Computed values

SnPb3Te4 (R-3m), Se_Te defect (next to 3 Pb and 3 Sn), sublattice concentration 1/16 by r2SCAN meta-GGA => mean distance from the doped site to its 6 nearest neighbours 3.152 Å
Nb2In5 (P4/mbm), (100) surface, 5.0 Å film by HSE06 hybrid DFT (remark: doubtful: it includes the strain energy of another functional's geometry) => surface energy 1.21 J/m²
Ag2Te3Mo3O16 (C2), neutral O vacancy (site 4 of 8), 24-atom cell, from the pure elements by r2SCAN meta-GGA => defect formation energy 2.70 eV
In2AlAs2Sb (C2/m) by DFT (PBEsol) => volume 22.6 Å³ per atom
CrAsTe (P213), (0 0 1) slab, film thickness 12.5 Å by DFT-LDA (remark: doubtful: it includes the strain energy of another functional's geometry) => surface energy 0.90 J/m²
SrHI (P4/nmm) by r2SCAN+D3(BJ)-ATM => theoretical smallest direct gap 3.821 eV
AlCu2Sc (Fm-3m) by HSE06 hybrid DFT => density of states within about 0.4 eV of the Fermi level 0.278 states/eV per atom
Cu2Ag3 (R-3m) by r2SCAN meta-GGA => volume 15.1 Å³ per atom